## Hg4SeTeS2 in Pmm2
Stillinger-Weber (force field) results
volume: 27.8 Å³ per atom

## trigonal C1 Hf1 N1 Zr1 in P3m1
PBEsol results
volume: 12.1 Å³ per atom

## orthorhombic Mo1 W1 in Cmmm
PBE results
volume: 16.0 Å³ per atom

## orthorhombic In1 N4 Sc3 in Pmm2
PET-MAD-S 1.6 (machine-learned potential) results
volume: 13.7 Å³ per atom